Calculated properties

ScZrTaO6 [P-31c] | PBEsol (remark: without LO-TO splitting) | ω_max(Γ): 740 cm⁻¹
Ta8Si [I4/mmm] | HSE12 | density of states within about 0.2 eV of the Fermi energy: 0.542 states/eV per atom
CaSnCl6 [R-3] | WC (remark: doubtful: it includes the strain energy of another functional's geometry) | heat of formation: -1.50 eV atom⁻¹
C2H6Zn [P2_1/c], pressurized to 2 GPa | HSE06+BSE | electron–hole binding energy of the lowest direct excitonic state: 1.071 eV | lowest bright exciton energy: 4.937 eV | index of refraction at 589 nm (excitons included): 1.971
Sr3Sb2O8 [R-3m], (0001) in-plane biaxial strain of +2% | HSE06 | calculated energy band gap: 4.33 eV
Pb3S2Te [C2/c] | PET-OMat-S (machine-learned potential) | bulk modulus K: 44 GPa
CaCu2Si2 [I4/mmm] | OFR2 (remark: doubtful: it includes the strain energy of another functional's geometry) | heat of formation: -0.42 eV atom⁻¹
HfPd4Al3 [R-3m], -2% biaxial strain in the (0001) plane | PBEsol | calculated energy band gap: 0.00 eV
AgSc2CSn [P4/mmm], keeping the MgSc2CSn lattice | MACE-MPA-0 (machine-learned potential) | shear modulus (VRH average): 66.08 GPa | aggregate Young's modulus Y (VRH): 163.2 GPa | elastic constant C11: 193.8 GPa | elastic constant C12: 59.05 GPa | elastic constant C13: 53.61 GPa | elastic constant C33: 202.1 GPa
Hf3Ir5 [Pbam] | r²SCAN+rVV10 (remark: doubtful: it includes the strain energy of another functional's geometry) | heat of formation: -0.98 eV atom⁻¹
Ir3AgCu2Al2 [Pmmm] | LDA | cell volume per atom: 13.1 Å³ per atom
Na2LiCa6N3Se3 [C2/m] | mBEEF | calculated direct band gap: 1.302 eV
CuAlF4 [P-43m], pressurized to 2 GPa | r2SCAN | lattice parameter a: 4.290 Å | ρ_calc: 3.502 g/cm3 | mean NN distance: 1.738 Å | shortest center-to-vertex distance in the Al coordination polyhedron: 1.678 Å | first-shell Al bond distance (max.): 1.678 Å | volume change: -2.858 %
Au3Ni5 [I-4m2], nonmagnetic calculation | PBEsol | cell volume per atom: 12.9 Å³ per atom
ZrTa5C4 [P3m1] | r2SCAN | ρ_calc: 12.73 g/cm3 | mean NN distance: 2.186 Å | lattice parameter a: 3.171 Å | length of lattice vector c: 15.63 Å | average distance from the Ta site to the atoms in its nearest-neighbour shell: 2.210 Å
MnFe8Pt2Pd [Amm2], +4.5% shear strain between [001] and [010] | r²SCAN+rVV10 (remark: not the ground state; doubtful: the cells may differ in a second way, such as a distortion that only some of them made, so their differences needn't come from the stated change) | density of states within about 0.4 eV of the Fermi energy: 0.642 states/eV per atom